DFT results

AuScS2 (R-3m) / PBEsol / lowest zone-center optical phonon frequency (negative if imaginary): 72.93 cm-1 / average ε∞: 8.474 / directionally averaged long-wavelength refractive index: 2.911
orthorhombic CaAuAg (Imm2) / PET-OMAD-S (machine-learned potential) / lowest zone-center optical phonon frequency (negative if imaginary): 47.58 cm-1